DFT results

rev-vdW-DF2 run on reaction TaF5* + Al* -> TaF4* + AlF* on aluminum-terminated Al3Ta(110) precovered with 17.2 Al/nm², slab cell with a surface area of 1.4 nm² (remark: the barrier may be too low, as DFT didn't follow the whole path; DFT didn't follow the whole path) finished: stretched Ta-F bond length in the TS geometry (bond breaking) = 1.97 angstrom, F–Al distance in the transition state, forming bond = 2.38 angstrom, magnitude of the TS imaginary frequency with the slab atoms held fixed = 160 cm⁻¹, transition-state net Bader charge of the adsorbate = -1.89 e, zero-point energy correction to the forward activation energy = 0.00 eV